Computed values

Calculations on HfI4 adsorbed on a full inhibitor layer of pyridine (bound by pyridine → pyridine*; 2.5 per nm²) on bare Ru(0001) slab (1.57 nm² surface unit cell) with r²SCAN+rVV10 yield a d(I_mol···H_inh), shortest of 3.07 Å, a Δz of the precursor's Hf from the undisturbed layer's top heavy atom, positive above it of 3.7 Å and a net Bader charge on the adsorbed molecule of 0.02 e. Calculations on HfI4 adsorbed on a full inhibitor layer of acetic acid (bound by AcOH → C2H3O2* + ½ H2; 7.4 per nm²) on bare W(110) slab (1.48 nm² surface unit cell) with r²SCAN+rVV10 yield a d(I_mol···H_inh), shortest of 3.29 Å, a Δz of the precursor's Hf from the undisturbed layer's top heavy atom, positive above it of 4.2 Å and a net Bader charge on the adsorbed molecule of -0.11 e. Calculations on HfI4 adsorbed on a full inhibitor layer of butylphosphonic acid (bound by BuPO3H2 + OH* → PC4H10O3* + H2O; 3.3 per nm²) on a-HfO$_2$ slab with 6.7 surface OH per nm² (1.19 nm² surface unit cell) with r²SCAN+rVV10 (remark: one patch of a glass that a learned potential made) yield a d(I_mol···H_inh), shortest of 3.09 Å, a Δz of the precursor's Hf from the undisturbed layer's top heavy atom, positive above it of 2.0 Å and a net Bader charge on the adsorbed molecule of 0.06 e.